Computed values

r2SCAN meta-GGA gives spinel Cr2MnO4 a noncollinear (NCL) energy gain ΔE vs. the lowest collinear (CL) state of 0.0 meV per magnetic atom, a noncollinear stabilization energy with the crystal structure held fixed of 0.8 meV per magnetic atom, a noncoplanar energy gain ΔE vs. the lowest collinear or coplanar spin arrangement of 0.0 meV per magnetic atom, an E(trial's own order) − E(lowest order found, collinear or not) of 1.9 meV per magnetic atom, a net moment per magnetic atom from an unconstrained noncollinear calculation of 0.07 Bohr magnetons and a magnetisation with non-collinear order allowed of 0.03 T.
r²SCAN+rVV10 predicts that Li3Ni4O8Sb [C2/m] has a noncollinear (NCL) energy gain ΔE vs. the lowest collinear (CL) state of 0.0 meV per magnetic atom, a noncollinear stabilization energy with the crystal structure held fixed of 0.0 meV per magnetic atom, a noncoplanar energy gain ΔE vs. the lowest collinear or coplanar spin arrangement of 0.0 meV per magnetic atom, an E(trial's own order) − E(lowest order found, collinear or not) of 2.6 meV per magnetic atom, a net moment per magnetic atom from an unconstrained noncollinear calculation of 0.00 Bohr magnetons and a magnetisation with non-collinear order allowed of 0.00 T.